Simulation summary

HSE run on Ca₆Si₂SO (C2/m) (remark: doubtful: the cell and its end members may not have kept one structure) finished: mixing energy relative to Ca₃SiO and Ca₃SiS in the Imma structure = 38.07 meV/atom